Simulation summary

Compound; System; Method; Remark; Minimum Mg-Mo internuclear distance [Å]; Q_Bader of solute Mg [e]; Additional expansion perpendicular to the boundary plane vs. the clean boundary [Å]
Mg at the Σ3 (112)[1-10] symmetric tilt grain boundary (coherent twin) in bcc Mo; substituting for Mo, 2.74 solute atoms per nm²; r2SCAN; the solute's site lies off the boundary plane; 2.72; 1.55; 0.01